DFT results

We ran ωB97M-V/SMD//B3LYP-D4 on Si–O bond cleavage by aqueous H2F3⁻ in the low-k organosilicate cluster model Si(OSiH3)2(CH3)-OSiH3 (plus 3 explicit H2O, etchant conc. 1 M, proceeding associatively) (remark: this method missed its lab check) and found that its electronic energy of the intermediate relative to the separated reactants (adduct) is -23.9 kJ/mol.